Calculated properties

Compound; Functional; Remark; Thermodynamically stable charge state with the Fermi level at mid-gap [e]; Highest stable charge state [e]; q_min (stable charge states) [e]
interstitial of Fe within the atomic layer of free-standing single-layer InSe; HSE06; its charges may be different centres; 1; 1; 0.00
Se on S's site beside a vacancy of S in the same plane in free-standing monolayer 2H-MoS2; HSE06; -; 0.00; 0.00; -1